Calculated properties

Calculations on CaCdO6WZn [R3, no. 146] with LDA yield a me* of 1.57 m_0.
Calculations on K3SeF [Pm-3m] with PBEsol yield a me* of 0.29 m_0.
Calculations on Ag2BaS2SeTeTi [P1, no. 1] with HSE06 yield a me* of 1.49 m_0.
Calculations on N [Cmcm] with HSE06+D3 (remark: doubtful) yield a me* of 2.25 m_0.
Calculations on C16H8N2 [P-1, no. 2] with r2SCAN+rVV10 yield a me* of 2.15 m_0.
Calculations on CaSb4 [P21/c, no. 14] with LDA yield a me* of 0.42 m_0.
With HSEsol, we obtain for Ag3BrI2 [Imm2, no. 44] a me* of 0.21 m_0.
With PBEsol, we obtain for C10H34N4Na2O22P4 [P-1, no. 2] (remark: doubtful) a me* of 5.21 m_0.
With PBEsol, we obtain for K2Nb2O7Sr [I4/mmm, no. 139] a me* of 0.42 m_0.
Calculations on CdMg2Te4Zn [C2, no. 5] with SCAN+rVV10 yield a me* of 0.15 m_0.
Calculations on Ag2S4ScTl [I-4, no. 82] with OFR2 yield a me* of 0.33 m_0.
Calculations on Al6As3GaP4 [R3m, no. 160] with BEEF-vdW yield a me* of 0.34 m_0.
With PBEsol, we obtain for CaO4P2 [I4/mmm, no. 139] a me* of 0.28 m_0.
With r2SCAN, we obtain for N2Sr3 [C2/m, no. 12] (ε_[100] = -1.5%, uniaxial) a me* of 0.26 m_0.
With PBEsol, we obtain for CdGeO3 [R-3c, no. 167] (pressurized to 5 GPa) a me* of 0.19 m_0.
With rVV10, we obtain for C11H12FIN4O3 [P1, no. 1] (remark: doubtful: the cell isn't fully relaxed) a me* of 1.94 m_0.
Calculations on BrRhTe [P3m1, no. 156] with r2SCAN yield a me* of 0.87 m_0.
Calculations on AsFI2 [Cm, no. 8] with rev-vdW-DF2 yield a me* of 0.33 m_0.
Calculations on F4Nb3O8V [Pmm2, no. 25] (with the lattice vectors of TaNb3O8F4) with PBEsol (remark: doubtful) yield a me* of 1.37 m_0.
With r2SCAN+D3(BJ), we obtain for C9H8BrNS [P-1, no. 2] (remark: doubtful) a me* of 3.47 m_0.
With r2SCAN+D3(BJ), we obtain for C7H3AtN4 [P21] (at 1.5 GPa) (remark: doubtful) a me* of 6.25 m_0.
Calculations on Al3InP3Sb [Pmm2, no. 25] (+2% strain along the [001] axis, no transverse cell relaxation) with PBEsol (remark: doubtful) yield a me* of 0.30 m_0.
With r2SCAN, we obtain for O4Pb2Ti [I4/mmm, no. 139] (remark: doubtful) a me* of 0.72 m_0.
Calculations on ClF5 [Cmc21] with HSE06+D3 (remark: doubtful: two programs disagree under rev-vdW-DF2) yield a me* of 4.78 m_0.